Computed values

When NiCo in P4/nmm is calculated with DFT (r2SCAN), the Co-3d N(E_F) per eV per Co atom is 0.69 and the Ni-3d N(E_F) per eV per Ni atom is 0.81.